CoFe3N4 (space group Amm2) / MACE-MPA-0 (machine-learned potential) / energy per atom referenced to the Pc atomic arrangement 4.992 meV/atom